Computed values

Task: estimate the MACE-MPA-0 (machine-learned potential) result for ordered ZnSe0.125Te0.875 in Fmm2.
Answer: lowest Γ-point phonon frequency excluding acoustic modes (imaginary reported as negative) 47.81 cm-1

Task: estimate the PBEsol result for Fe2VCSn in P4/mmm (remark: not the ground state).
Answer: lowest Γ-point phonon frequency excluding acoustic modes (imaginary reported as negative) 130.1 cm-1